DFT results

MgGa₅ in R32, neutral Mg vacancy (VMg), 24-atom cell, Ga-rich
functional: DFT (PBEsol)
formation energy E_f: 0.49 eV